First-principles data

hybrid DFT (HSE06) run on InGaZnO4 (P2/m, monoclinic), Os-for-Ga substitution (Os_Ga), row-ordered Ga/Zn, charge state +3, S = 1, approximately Cs symmetry finished: combined contribution of all gallium atoms to the net spin magnetisation = 0.01 electrons, combined contribution of all indium atoms to the net spin magnetisation = 0.01 electrons, combined contribution of all oxygen atoms to the net spin magnetisation = 0.75 electrons, combined contribution of all osmium atoms to the net spin magnetisation = 1.23 electrons, combined contribution of all zinc atoms to the net spin magnetisation = 0.01 electrons
ωB97X-D3(BJ) run on gaseous SnClBr3⁻, doublet, anion of: tribromochlorotin finished: Sn Hirshfeld charge = 0.30 e, Cl Hirshfeld charge = -0.30 e, least positive Hirshfeld charge at a single Br center = -0.35 e, maximum Hirshfeld atomic charge q_max(Br) = -0.30 e, Hirshfeld spin density on Sn = 0.34, Hirshfeld spin density on Cl = 0.06
rev-vdW-DF2 run on a 4-atom Rh cluster on a free monolayer of MoS2, with one top S in 16 missing, lowest form found, unreacted with the surface (remark: the same calculation in r2SCAN+rVV10 missed its lab check; rests on an intact structure that is metastable against reacting with the surface) finished: ΔE per atom relative to bulk metal = 1.62 eV, binding energy per atom relative to free atoms (positive = bound) = 4.49 eV
DFT (r2SCAN) run on quartz (SiO2) (P3221, trigonal), interstitial F next to a F-for-O substitution (F_i–F_O), lowest-energy configuration for each charge state (remark: the pair may not be bound; not checked against measurements) finished: V_rel (q = -2, EF = VBM) = 21.2 Å3, V_rel (q = -2, EF = CBM) = -8.6 Å3, slope of defect formation energy vs. (001) biaxial tensile strain, charge state -2, Fermi level at VBM = -101 meV/%, strain derivative of the defect formation energy for uniaxial stress along [100] (tensile strain positive), charge state -2, EF at the VBM, minimum over defect orientations = -45 meV/%, maximum strain derivative of the defect formation energy over orientations, uniaxial tension along [100], charge state -2, Fermi level at the VBM = -37 meV/%
B2GP-PLYP-D3(BJ)//ωB97X-D3(BJ) run on gas-phase dissociative ionization e⁻ + BMe2(CH2tBu) → BMe(CH2tBu)⁺ + CH3 + 2 e⁻ (remark: not checked against measurements) finished: reaction threshold energy from thermochemistry at 0 K = 9.93 eV
rev-vdW-DF2 run on CH2CHC(O)CHC(ads) → CHCHC(O)CHC(ads) + H(ads) on the Ru(0001) surface (remark: not checked against measurements) finished: reaction energy with each species adsorbed separately = -0.23 eV
HISS run on O vacancy near the interface of monoclinic HfO2(001) on amorphous SiO2, 2.5 Å into the monoclinic HfO2 from interface 1, total charge 0, reaction: among the atoms of the O vacancy + H2, a step that breaks Hf-H and forms Hf-H and Hf-H (remark: one path at one site in one model; a more direct path may be much lower; a doubtful saddle; no saddle lies above both ends; not checked against measurements) finished: energy at the top of the minimum-energy path relative to the unreacted neutral site and isolated H2 = 0.27 eV
ωB97X-D3(BJ) run on gas-phase reaction H2O + cyclo[CH2SiH2CH2SiH2] → CH3SiH2CH2SiH2OH, second reactant: a molecular model of a carbosilane ring of two Si; surface modeled: a low-k organosilicate finished: entropy change of the reaction at 298 K and 1 bar = -115.2 J/(mol K), ΣZPE(products) − ΣZPE(reactants) = 10.5 kJ mol⁻¹